LDA predicts that MnAs (manganese arsenide) (space group #62) ((001) plane strained biaxially by -1.5%, remaining dimensions unchanged) has a DOS near EF (about ±0.2 eV) of 0.532 states/eV per atom, a spin polarization near the Fermi level of -31.77 % and a highest spin moment of any atom of 1.817 Bohr magnetons. In experiments on unstrained MnAs (NiAs type, P63/mmc), the ordered moment is 3.5 μB (powder, for Mn, 130 K, magnetic form factor extrapolated to zero scattering vector, neutron diffraction).